Ir2GaAl (P4/mmm); r²SCAN; interband ε2 (0.5 eV): 13; interband ε2 (0.75 eV): 29; interband ε2 (1 eV): 27; interband ε2 (1.25 eV): 21; interband ε2 (1.5 eV): 20; interband ε2 (2 eV): 15
As2Ba2Sn (P4/mbm, No. 127); r²SCAN+rVV10; interband ε2 (3 eV): 11; interband ε2 (5 eV): 5.6
C3Ga2Ti5 (R-3m, No. 166); r²SCAN; interband ε2 (3 eV): 15; interband ε2 (5 eV): 12
Ba3Al2Sn3 (Cmcm); r²SCAN; interband ε2 (0.5 eV): 22; interband ε2 (0.75 eV): 17; interband ε2 (1 eV): 15; interband ε2 (1.25 eV): 15; interband ε2 (1.5 eV): 15; interband ε2 (2 eV): 19